First-principles data

Task: estimate the DFT (r2SCAN) result for Be<sub>12</sub>BaB in Fm-3c, cubic.
Answer: formation energy 0.05 eV/atom

Q: What does r2SCAN+rVV10 give for an interstitial He atom in Nb<sub>5</sub>S<sub>2</sub> in I4/mmm, tetragonal?
A: The binding energy of one added He atom is -1.90 eV, the volume that one added He atom takes up is 33.0 Å³ and the change of the cell's net moment with one He atom added is 0.00 μB.